β-gallium sesquioxide, Rh_{Ga}, charge +1, spin 1/2, on the Ga site with 6 O at a mean 2.00 Å, about Cs symmetry, nucleus: Rh with 6 O at 1.93 to 2.03 Å, part of the defect and with the most spin / DD-PBE0 on HSE06 geometries (remark: transition-metal guests' couplings missed their lab check; the orbital term is left out, and may be large) / isotropic ¹⁰³Rh hyperfine coupling a: 41.6 MHz / axial ¹⁰³Rh hyperfine coupling b (A∥ = a + 2b): 22.8 MHz